Simulation summary

| Formula | Case | Theory | Remark | Result |
|---|---|---|---|---|
| Si(100)(2×1) with two Cl atoms per dimer (one on each Si) | etch step (*Si)2(*SiCl)SiCl + HCl(g) → (*Si)2SiCl2 + *SiHCl (HCl breaking the Si-Si dimer bond; doped with As; As in place of a subsurface Si, two bonds from the site), 1.18 nm² cell | r2SCAN+rVV10 | a state is metallic, and so sensitive to the k-mesh | Si-Cl distance at the transition state (a bond that the reaction forms) 3.09 Å; Si-H distance at the transition state (a bond that the reaction forms) 1.75 Å; Cl-H distance at the transition state (a bond that the reaction breaks) 1.80 Å; Si-Si distance at the transition state (a bond that the reaction breaks) 2.95 Å; lower bound on the transition state's imaginary frequency 734 cm-1 |
| Si0.5Ge0.5(100)-(2×1), with one Cl on each dimer atom | etch step (*Ge)2SiCl2 + Cl(g) → (*Ge)SiCl3 + *Ge• (Cl• breaking the Si-Ge back bond, from the Si side; once the site has reacted with 1 Cl2), at a site where one Si atom starts bonded to Cl at 2.03, Cl at 2.09, Ge at 2.37, Ge at 2.43 Å, 1.22 nm² cell | r2SCAN+rVV10 | includes the strain of a crowded layer; one random arrangement of the alloy; the saddle covers only a later part of the step; the saddle may be that of another motion | Si-Cl distance at the transition state (a bond that the reaction forms) 3.61 Å; Si-Ge distance at the transition state (a bond that the reaction breaks) 2.50 Å; lower bound on the transition state's imaginary frequency 26 cm-1 |
| bare Rh(111) | reaction SiCl4 → SiCl3* + Cl* (dissociative adsorption), 0.99 nm² cell | r2SCAN+rVV10 | r2SCAN+rVV10's magnetism here may be an artefact | Si-Cl distance at the transition state (a bond that the reaction breaks) 2.07 Å; lower bound on the transition state's imaginary frequency 139 cm-1 |
| α-cristobalite SiO2(101) with 4.9 Cl per nm² | etch step (*O)3SiCl + HCl(g) → (*O)2SiCl2 + *OH (HCl breaking the Si-O back bond), 1.63 nm² cell | r2SCAN+rVV10 | - | Si-Cl distance at the transition state (a bond that the reaction forms) 2.19 Å; O-H distance at the transition state (a bond that the reaction forms) 0.99 Å; Cl-H distance at the transition state (a bond that the reaction breaks) 2.03 Å; Si-O distance at the transition state (a bond that the reaction breaks) 2.00 Å |